First-principles data

Q: What does r²SCAN give for the 14 non-hydroxyl O atoms (those within 4 Å of the defect) at interstitial H (charge +1; as a hydroxyl; nearest metals In at 2.6 Å, Zn at 2.7 Å, In at 2.7 Å, Ga at 2.7 Å and In at 3.0 Å) in amorphous oxide with a metal composition of In:Ga:Zn = 2:1:2 (remark: not checked against measurements; a learned potential made the glass; without the cell's charged background, about 0.2 eV higher per unit of positive charge)?
A: The mean initial-state O 1s binding-energy shift (relative to the same atoms without the defect) is 0.10 eV.

Task: estimate the r²SCAN result for the 12 O atoms (those within 4 Å of the defect) at an O vacancy (charge +2; the missing O was bonded to 1 Ga and 3 Zn; nearest metals Zn at 2.0 Å, Zn at 2.0 Å, Ga at 2.2 Å, Zn at 2.8 Å and Ga at 3.0 Å) in amorphous oxide with a metal composition of In:Ga:Zn = 1:3:6 (remark: not checked against measurements; a learned potential made the glass; includes a lasting rearrangement of the glass; without the cell's charged background, about 0.2 eV higher per unit of positive charge).
Answer: mean initial-state O 1s binding-energy shift (relative to the same atoms without the defect) 0.05 eV

Task: estimate the r²SCAN result for the 12 O atoms (those within 4 Å of the defect) at interstitial H (charge -1; as H on metal; nearest metals Zn at 1.7 Å, Zn at 1.8 Å, Zn at 1.9 Å, Zn at 2.6 Å and Zn at 3.3 Å) in amorphous Ga-Zn oxide (Ga:Zn = 1:2) (remark: not checked against measurements; a learned potential made the glass; usually not the lowest form at this charge; without the cell's charged background, about 0.2 eV higher per unit of positive charge).
Answer: mean initial-state O 1s binding-energy shift (relative to the same atoms without the defect) -0.03 eV

Q: What does r²SCAN give for the 13 O atoms (those within 4 Å of the defect) at an O vacancy holding one H (charge +1; as H on metal; the missing O was bonded to 2 Ga and 1 Zn; nearest metals Ga at 1.7 Å, Zn at 2.0 Å, Ga at 2.5 Å, Zn at 2.9 Å and Ga at 3.1 Å) in non-crystalline Ga-Zn oxide of metal composition Ga:Zn = 2:1 (remark: not checked against measurements; a learned potential made the glass; includes a lasting rearrangement of the glass; without the cell's charged background, about 0.2 eV higher per unit of positive charge)?
A: The mean initial-state O 1s binding-energy shift (relative to the same atoms without the defect) is -0.02 eV.

Task: estimate the PBEsol on r²SCAN geometries result for the model's 50 O atoms bonded to three Zr in the amorphous ZrO2 in a stack of amorphous ZrO2 between Pt(111) electrodes (remark: atoms' shifts narrowly missed their lab check; one small model of the interface; the shift's zero is unsure by a few tenths of an eV).
Answer: mean initial-state O 1s binding-energy shift (relative to the mean line 3 to 5.5 Å from the metal in the amorphous ZrO2) -0.14 eV, lowest initial-state O 1s binding-energy shift (relative to the mean line 3 to 5.5 Å from the metal in the amorphous ZrO2) -0.66 eV and highest initial-state O 1s binding-energy shift (relative to the mean line 3 to 5.5 Å from the metal in the amorphous ZrO2) 0.38 eV

Q: What does r²SCAN give for the 11 O atoms (those within 4 Å of the defect) at an O vacancy (charge +2; the missing O was bonded to 3 In and 1 Ga; nearest metals In at 2.2 Å, In at 2.3 Å, In at 2.5 Å, Ga at 2.6 Å and Ga at 3.1 Å) in amorphous oxide with a metal composition of In:Ga:Zn = 2:1:3 (remark: not checked against measurements; a learned potential made the glass; without the cell's charged background, about 0.2 eV higher per unit of positive charge)?
A: The mean initial-state O 1s binding-energy shift (relative to the same atoms without the defect) is 0.05 eV.

Q: What does r²SCAN give for the 13 non-hydroxyl O atoms (those within 4 Å of the defect) at interstitial H (charge +1; as a hydroxyl; nearest metals Zn at 2.5 Å, In at 2.6 Å, In at 2.6 Å, In at 3.0 Å and Zn at 3.2 Å) in amorphous In-Zn oxide (In:Zn = 5:1) (remark: not checked against measurements; a learned potential made the glass; without the cell's charged background, about 0.2 eV higher per unit of positive charge)?
A: The mean initial-state O 1s binding-energy shift (relative to the same atoms without the defect) is 0.07 eV.

Q: What does r²SCAN give for the 10 non-hydroxyl O atoms (those within 4 Å of the defect) at interstitial H (charge -1; as a hydroxyl; nearest metals Zn at 2.4 Å, Zn at 2.6 Å, In at 2.7 Å, In at 2.8 Å and In at 2.8 Å) in non-crystalline In-Zn oxide of metal composition In:Zn = 2:1 (remark: not checked against measurements; a learned potential made the glass; it may ionize in a larger cell; metals trap two of the electrons, and in HSE06 such forms are almost never as stable as charge +1; without the cell's charged background, about 0.2 eV higher per unit of positive charge)?
A: The mean initial-state O 1s binding-energy shift (relative to the same atoms without the defect) is 0.00 eV.

Task: estimate the r²SCAN result for the 20 O atoms (those within 4 Å of the defect) at an O vacancy with one H 3.7 Å away (charge -1; as H on metal; the missing O was bonded to 1 In and 2 Ga; the metals nearest to the vacant site are In at 1.5 Å, In at 2.0 Å, In at 2.4 Å, In at 3.3 Å and Ga at 3.3 Å) in non-crystalline In-Ga oxide of metal composition In:Ga = 1:1 (remark: not checked against measurements; a learned potential made the glass; it may ionize in a larger cell; metals trap two of the electrons, and in HSE06 such forms are almost never as stable as charge +1; without the cell's charged background, about 0.2 eV higher per unit of positive charge).
Answer: mean initial-state O 1s binding-energy shift (relative to the same atoms without the defect) -0.07 eV

Task: estimate the r²SCAN result for the 13 O atoms (those within 4 Å of the defect) at an O vacancy holding one H (charge -1; as H on metal; the missing O was bonded to 3 Ga; nearest metals Ga at 1.4 Å, Ga at 1.9 Å, Ga at 2.0 Å, Ga at 3.2 Å and Ga at 3.5 Å) in non-crystalline In-Ga oxide of metal composition In:Ga = 1:5 (remark: not checked against measurements; a learned potential made the glass; metals trap two of the electrons, and in HSE06 such forms are almost never as stable as charge +1; without the cell's charged background, about 0.2 eV higher per unit of positive charge).
Answer: mean initial-state O 1s binding-energy shift (relative to the same atoms without the defect) -0.07 eV

Q: What does r²SCAN give for the 10 non-hydroxyl O atoms (those within 4 Å of the defect) at interstitial H (charge -1; as a hydroxyl; nearest metals Zn at 2.3 Å, Zn at 2.4 Å, Zn at 2.5 Å, Ga at 2.5 Å and Zn at 2.7 Å) in non-crystalline Ga-Zn oxide of metal composition Ga:Zn = 1:5 (remark: not checked against measurements; a learned potential made the glass; metals trap two of the electrons, and in HSE06 such forms are almost never as stable as charge +1; includes a lasting rearrangement of the glass; without the cell's charged background, about 0.2 eV higher per unit of positive charge)?
A: The mean initial-state O 1s binding-energy shift (relative to the same atoms without the defect) is -0.07 eV.

Q: What does r²SCAN give for the 13 non-hydroxyl O atoms (those within 4 Å of the defect) at interstitial H (charge -1; as a hydroxyl; nearest metals Zn at 2.3 Å, Ga at 2.5 Å, In at 2.7 Å, In at 3.0 Å and Ga at 3.1 Å) in amorphous oxide with a metal composition of In:Ga:Zn = 2:3:1 (remark: not checked against measurements; a learned potential made the glass; it may ionize in a larger cell; metals trap two of the electrons, and in HSE06 such forms are almost never as stable as charge +1; includes a lasting rearrangement of the glass; without the cell's charged background, about 0.2 eV higher per unit of positive charge)?
A: The mean initial-state O 1s binding-energy shift (relative to the same atoms without the defect) is -0.03 eV.